Computed values

a-SiO₂ (4.1 OH/nm²), dicarbonyl(methylcyclopentadienyl)(nitrosyl)molybdenum adsorbed, 1.45 nm² cell by rev-vdW-DF2//r2SCAN+rVV10 (remark: not checked against measurements; one patch of a glass that a learned potential made; the slab has a lower form) → energy of molecular adsorption, with negative values meaning bound -1.04 eV